First-principles data

| formula | symmetry | case | method | result |
|---|---|---|---|---|
| Ni5Pd4 | Immm | - | r2SCAN | magnetic moment per atom 0.6 μB/atom |
| LiZnAlSb2 | P-4m2 | (113) surface | r2SCAN | surface energy per unit area 0.5 J/m^2 |
| W₆Na₂N₉ | P-62m | - | r2SCAN | magnetic moment per atom 0.0 μB/atom |
| Ta₅Sr₂O₉ | P4/mmm | - | r2SCAN | D_calc 9.87 g/cm³; formation energy ΔEcp relative to the most competing phases 48 meV/atom; cohesive energy Ec 7.09 eV/atom; density of states at the Fermi energy 0.13 per eV per atom |
| Pb₈LiK₇O₁₂ | R3 | - | G0W0 with spin-orbit coupling | calculated E_gap 2.8 eV |
| Sn₃Cd₂O₈ | P4₃32 | - | HSE06 | volume per atom 14 Å3/atom |
| PaScRa₂O₆ | Fm-3m | - | HSE06 | calculated E_gap 5.3 eV |
| (213)-oriented NbLi₃S₄ surface | I-42m | - | r2SCAN+rVV10 | surface energy per unit area 0.5 J/m^2 |